Computed values

crystal  case  method  remark  result
the reaction SiCl3OCH3* → SiCl2OCH3* + Cl* on Si-terminated TaSi2(10-12)  -  optB88-vdW//rev-vdW-DF2  the same calculation in rev-vdW-DF2 missed its lab check  forward barrier Ea,fwd, referenced to the adsorbed reactant 0.63 eV; ETS relative to the gas-phase reactant -0.01 eV
the reaction CH2OH* → CHOH* + H* on Co(0001)  -  RPBE//rev-vdW-DF2  -  forward barrier Ea,fwd, referenced to the adsorbed reactant 0.44 eV
reaction cod* → cyclo[CH2CH2CHCHCH2CHCHCH]* + H* on Rh(211)  cod: 1,5-cyclooctadiene  rev-vdW-DF2  this method missed its lab check  forward barrier Ea,fwd, referenced to the adsorbed reactant 0.34 eV; ETS relative to the gas-phase reactant -2.39 eV
reaction Ti(CH3NCH2)(N(CH3)2)2(Cp)* → Ti(N(CH3)2)2(Cp)* + CH3NCH2* on Si-terminated C49-TiSi2(021) (axes a < c < b)  -  RPBE//rev-vdW-DF2  -  forward barrier Ea,fwd, referenced to the adsorbed reactant 1.25 eV
*CH2CHCHCH2 → *CH2CHCHCH + *H over Mo(110)  -  rev-vdW-DF2  this method missed its lab check  forward barrier Ea,fwd, referenced to the adsorbed reactant 0.60 eV; ETS relative to the gas-phase reactant -2.30 eV
elementary step CH3I* → CH3* + I* at the Al/Ni-terminated (110) surface of NiAl  -  rev-vdW-DF2  this method missed its lab check  forward barrier Ea,fwd, referenced to the adsorbed reactant 0.52 eV; ETS relative to the gas-phase reactant 0.03 eV
CN(ads) → C(ads) + N(ads) on Ru(10-15)  -  optB88-vdW//rev-vdW-DF2  the same calculation in rev-vdW-DF2 missed its lab check  forward barrier Ea,fwd, referenced to the adsorbed reactant 1.41 eV
the reaction Ti(CH3CH(CH2)CH3)(CH3)Cl2* → Ti(CH3C(CH2)CH3)(CH3)Cl2* + H* on Al-terminated γ-TiAl(110)  -  optB88-vdW//rev-vdW-DF2  the same calculation in rev-vdW-DF2 missed its lab check; further bonds break past the saddle  forward barrier Ea,fwd, referenced to the adsorbed reactant 0.88 eV